Calculated properties

At the HSE06 level, substitutional Bi paired with interstitial Si in elemental silicon-I (charge 0, spin 1/2, about Cs symmetry, nucleus: Si with 4 Si at 2.33 to 2.37 Å, 5.27 Å from the atom with the most spin, mean of 2 alike) shows a local spin population from Voronoi analysis of 0.015 electrons, a l = 0 projected spin population in the atom's PAW sphere of 0.003 electrons and a p-orbital spin population in the atom's PAW sphere of 0.005 electrons.

At the r2SCAN on HSE06 geometries level, a Nb atom occupying a Hf lattice site in monoclinic hafnium(IV) oxide (charge 0, spin 1/2, about C1 symmetry, nucleus: Nb with 7 O at 2.00 to 2.26 Å, part of the defect and with the most spin) shows a local spin population from Voronoi analysis of 0.752 electrons.

At the PBEsol on HSE06 geometries level, a Ti atom occupying a Si lattice site paired with interstitial C in 4H-carborundum (4H polytype, charge +1, spin 1/2, on the quasi-cubic site of Si, about Cs symmetry, nucleus: Si with 4 C at 1.86 to 1.93 Å, 4.54 Å from the atom with the most spin) (remark: this charge is never the stable one) shows a local spin population from Voronoi analysis of 0.022 electrons.

According to DD-PBE0 on HSE06 geometries, La on Zr's site next to Y on Hf's site in HfZrO4 (Pc) (polar orthorhombic phase, Hf and Zr in alternate (001) planes, charge -1, spin 1/2, about C1 symmetry, nucleus: Hf with 7 O at 2.02 to 2.27 Å, 4.01 Å from the atom with the most spin) (remark: this charge is never the stable one) has a local spin population from Voronoi analysis of 0.007 electrons.